First-principles data

Calculations on the hafnium gallium fluoride HfGa₂F₈ in C2/m with HSE12s yield a calculated E_gap of 5.70 eV.

Calculations on Sr3SiN3 in R-3 with GGA-PBEsol (remark: doubtful: the gap is so narrow that the bands may be inverted) yield a directional harmonic mean hole mass ⟨1/mh*⟩⁻¹ of 0.576 m_e.

Calculations on NpTe (neptunium monotelluride) in Pm-3m with MACE-MPA-0 (machine-learned potential) yield an aggregate compressional wave velocity VP of 3.148 km s⁻¹, a polycrystalline transverse sound velocity of 1.738 km s⁻¹ and an elastic-constant Debye temperature TD of 193.5 K.

Calculations on Al (aluminum) in R-3m with r²SCAN yield a lattice parameter along the a axis of 2.836 Å, a c lattice constant of 20.69 Å, a calculated density of 2.799 g/cc and a mean nearest-neighbour distance of 2.817 Å. Experiment gives Al (fcc, Fm-3m) a density of 2.7 g/cm³.

With LDA, we obtain for the tungsten titanium germanide WTi₂Ge₃ in Amm2 an average DOS within approximately ±0.2 eV of the Fermi level of 0.524 states/eV per atom.

With r²SCAN, we obtain for V2MoSi2 in P4/mbm an average DOS within approximately ±0.2 eV of the Fermi level of 0.737 states/eV per atom.

With LDA (VWN), we obtain for ordered Hf₀.₂Zr₀.₈N in I4/mmm (+2.25% (110) biaxial strain) an average DOS within approximately ±0.2 eV of the Fermi level of 0.337 states/eV per atom.

With BEEF-vdW, we obtain for the hafnium zirconium indium carbide Hf₃ZrIn₂C₂ in P-3m1 (ordered P-3m1 structure with 0% unlike-atom pairs) (remark: doubtful: it includes the strain energy of another functional's geometry) a relative energy E_rel (reference: P3m1 ordering) of 0.946 meV atom⁻¹.

With PET-OMat-S (machine-learned potential), we obtain for Ga7P6Sb in R3m a B0 of 68 GPa.

With LDA, we obtain for intermetallic Y₃Mg₄Al₂ in C2/m a calculated E_gap of 0.00 eV.

With GGA-PBEsol, we obtain for the vanadium palladium gold sulfide V₂PdAuS₄ in P312 (under uniaxial strain of +1% in the [0001] direction) an average DOS within approximately ±0.4 eV of the Fermi level of 0.438 states/eV per atom, an energy relative to the unstrained structure of 1.763 meV atom⁻¹ and a uniaxial stress (+ tensile, − compressive) of 3.729 GPa.

With GGA-PBEsol, we obtain for TiPt9Cu2 in I4/mmm (I4/mmm order with 67% unlike pairs) a formation energy from the elements of -0.37 eV atom⁻¹.

Calculations on the chromium nickel fluoride CrNiF₆ in R-3 (-1% (0001) biaxial strain) with GAM yield a highest spin magnetic moment among all atomic sites of 2.335 Bohr magnetons, an energy relative to the unstrained structure of 0.697 meV atom⁻¹ and an average in-plane stress (tensile positive) of -0.534 GPa.

With GGA-PBEsol, we obtain for BiBa₂PO₆ in Fm-3m a formation energy from the elements of -2.28 eV atom⁻¹.

Calculations on TiRh7 in Fm-3m (+1% biaxial strain in the (110) plane) with r²SCAN yield an energy relative to the unstrained structure of 4.794 meV atom⁻¹ and an average in-plane stress (tensile positive) of 5.413 GPa.

Calculations on chalcopyrite zinc germanium arsenide in I-42d with HSE yield a calculated smallest direct gap of 1.054 eV. When it is measured, the band gap is 1.15 eV (chalcopyrite, at Γ).

With r2SCAN+D3(BJ), we obtain for C₂P₄O₄Se₃ in C2/c (remark: doubtful) a directional harmonic mean hole mass ⟨1/mh*⟩⁻¹ of 1.056 m_e.

Calculations on intermetallic Ta₂Mn in I4/mmm with r²SCAN yield a B0 of 236 GPa.

Calculations on the lanthanum palladium tin silicide La₂Pd₄Sn₃Si in P-4m2 with SevenNet-0 (machine-learned potential) yield a mean atomic volume of 22.1 Å3/atom.

Calculations on ordered Sn₀.₀₆₂₅Ge₀.₁₂₅Si₀.₈₁₂₅ in P-42m with HSE (remark: doubtful: it includes the strain energy of another functional's geometry) yield a formation energy from the elements of 0.04 eV atom⁻¹.

With r2SCAN+D3(BJ), we obtain for Bi₂S₂Se in R-3m a formation energy from the elements of -0.44 eV atom⁻¹.

With HSE, we obtain for Mn₆Te₅S in R3 (under uniaxial strain of +0.8% in the [11-20] direction) a lattice parameter along the a axis of 7.065 Å, a c lattice constant of 19.76 Å, a calculated density of 5.799 g/cc, a mean nearest-neighbour distance of 2.772 Å, a smallest first-neighbour distance of tellurium of 2.834 Å and a distance from Te to its farthest first-shell neighbor of 3.058 Å.

Calculations on the gold indium antimonide AuInSb in I4mm with rev-vdW-DF2 (remark: doubtful: it includes the strain energy of another functional's geometry) yield a formation energy from the elements of 0.08 eV atom⁻¹.

With LAK, we obtain for alpha-tin monosulfide (+1.6% (001) biaxial strain) a directional harmonic mean hole mass ⟨1/mh*⟩⁻¹ of 0.529 m_e. In experiments on unstrained SnS (orthorhombic, Pnma), the hole mass is 0.95 m_e (density-of-states).

Calculations on metacinnabar (mercury sulfide) (+0.75% (001) biaxial strain) with MACE-MPA-0 (machine-learned potential) yield an energy relative to the unstrained structure of 0.350 meV atom⁻¹ and an average in-plane stress (tensile positive) of 0.276 GPa.

With r²SCAN, we obtain for the scandium yttrium gallium arsenide Sc₂Y₂GaAs₅ in R-3m a formation energy from the elements of -1.29 eV atom⁻¹.

With r2SCAN+SOC, we obtain for Ti5WCo4 in P4/mmm (at 4 GPa) an average DOS within approximately ±0.2 eV of the Fermi level of 0.969 states/eV per atom.

Calculations on intermetallic SrCuBi in P4/nmm with GGA-PBEsol yield a mean atomic volume of 26.3 Å3/atom.

With r²SCAN, we obtain for Al₃InAsSb₃ in Pmm2 a lattice parameter along the a axis of 4.347 Å, a length of lattice vector b of 4.347 Å, a c lattice constant of 12.29 Å, a calculated density of 4.546 g/cc and a mean nearest-neighbour distance of 2.632 Å.

With vdW-DF-cx, we obtain for intermetallic Ni₄CuAl₃ in Pmmm a calculated E_gap of 0.00 eV.

Calculations on zinc-blende aluminum nitride with HSE (remark: doubtful) yield a directional harmonic mean hole mass ⟨1/mh*⟩⁻¹ of 0.653 m_e.

Calculations on Ni2CuSn in Fm-3m (+4.5% shear strain between [110] and [001]) with GGA-PBEsol yield a calculated E_gap of 0.00 eV.